First-principles data

compound & symmetry & case & theory & result \\
\hline
rhombohedral CuLaO₃ & - & (0001) biaxial strain, ε = +1% & PBEsol+DMFT & largest lasting moment of a d shell in the paramagnet 0.113 μB; largest instantaneous moment of a d shell 0.939 μB; mass enhancement of the quasiparticles 1.326 \\
rhombohedral BiNiO₃ & R3c, #161 & [0001] axis strained by +2%, remaining dimensions unchanged & PBEsol+DMFT & largest lasting moment of a d shell in the paramagnet 0.641 μB; largest instantaneous moment of a d shell 1.390 μB; mass enhancement of the quasiparticles 2.722 \\
rhombohedral AgAu₂In₂Pd & R3m, #160 & - & PBEsol+DMFT & largest lasting moment of a d shell in the paramagnet 0.000 μB; largest instantaneous moment of a d shell 0.647 μB; mass enhancement of the quasiparticles 1.007 \\
hexagonal Ni₂SbZr & P6₃/mmc, #194 & - & PBEsol+DMFT & largest lasting moment of a d shell in the paramagnet 0.082 μB; largest instantaneous moment of a d shell 0.973 μB; mass enhancement of the quasiparticles 1.228 \\
orthorhombic Li₃Se₄V & Imm2, #44 & - & PBEsol+DMFT & largest lasting moment of a d shell in the paramagnet 0.524 μB; largest instantaneous moment of a d shell 1.801 μB \\
monoclinic Ba₃C₄Co & C2/m, #12 & - & PBEsol+DMFT & largest lasting moment of a d shell in the paramagnet 0.551 μB; largest instantaneous moment of a d shell 1.382 μB; mass enhancement of the quasiparticles 1.745 \\
tetragonal GeMn₂Ru₄Si & P4/mmm, #123 & using the Mn₂Co₄SiGe cell parameters & PBEsol+DMFT & largest lasting moment of a d shell in the paramagnet 2.943 μB; largest instantaneous moment of a d shell 3.221 μB \\
rhombohedral NiSbSn & R3̄m, #166 & (0001) biaxial strain, ε = -0.5% & PBEsol+DMFT & largest lasting moment of a d shell in the paramagnet 0.049 μB; largest instantaneous moment of a d shell 0.959 μB; mass enhancement of the quasiparticles 1.141 \\
Sr2Mn4PbSi3 & Amm2 & on the lattice of Sr2Mn4Si3Ge & PBEsol+DMFT & largest lasting moment of a d shell in the paramagnet 1.989 μB; largest instantaneous moment of a d shell 2.655 μB \\
tetragonal BaMnNiP₂ & I4̄m2, #119 & +3% shear deformation between [001] and [100] & PBEsol+DMFT & largest lasting moment of a d shell in the paramagnet 0.641 μB; largest instantaneous moment of a d shell 2.083 μB; mass enhancement of the quasiparticles 1.441 \\
tetragonal Cu₂Fe₄TaTi₅ & I4/mmm, #139 & - & PBEsol+DMFT & largest lasting moment of a d shell in the paramagnet 0.261 μB; largest instantaneous moment of a d shell 1.707 μB; mass enhancement of the quasiparticles 1.307 \\
tetragonal Hf₃MnPd₁₂ & P4/mmm, #123 & +4.5% shear deformation between [001] and [110] & PBEsol+DMFT & largest lasting moment of a d shell in the paramagnet 4.164 μB; largest instantaneous moment of a d shell 4.233 μB \\
tetragonal FeLaPdSb₂ & P4/nmm, #129 & - & PBEsol+DMFT & largest lasting moment of a d shell in the paramagnet 0.810 μB; largest instantaneous moment of a d shell 1.848 μB; mass enhancement of the quasiparticles 1.587 \\
trigonal S₇TeV₂W₂ & P3m1, #156 & - & PBEsol+DMFT & largest lasting moment of a d shell in the paramagnet 0.639 μB; largest instantaneous moment of a d shell 1.909 μB; mass enhancement of the quasiparticles 1.542 \\
tetragonal Co₂TaTi & P4/mmm, #123 & - & PBEsol+DMFT & largest lasting moment of a d shell in the paramagnet 0.477 μB; largest instantaneous moment of a d shell 1.615 μB; mass enhancement of the quasiparticles 1.637 \\
V2W5 & C2/m & - & PBEsol+DMFT & largest lasting moment of a d shell in the paramagnet 0.074 μB; largest instantaneous moment of a d shell 1.781 μB; mass enhancement of the quasiparticles 1.082 \\